DFT results

Fe5IrPt2 [I4/mmm, no. 139] was studied in r2SCAN, where its magnetic moment per atom equals 2.15 μB per atom.
Within r2SCAN, WRh5Pt6 [Immm, no. 71] is found to have an interband contribution to ε_2 at 0.5 eV of 219, an interband contribution to ε_2 at 0.75 eV of 118, an interband contribution to ε_2 at 1 eV of 76, an interband contribution to ε_2 at 1.25 eV of 62, an interband contribution to ε_2 at 1.5 eV of 49 and an interband contribution to ε_2 at 2 eV of 35.